At the PBEsol level, Ni₆Ga₄AlSi (I4/mmm) shows an atomic volume of 11.6 Å3/atom.
At the PBEsol level, In3Al3P5As (Cm) shows a lowest zone-center optical phonon frequency (negative if imaginary) of 53.87 cm-1.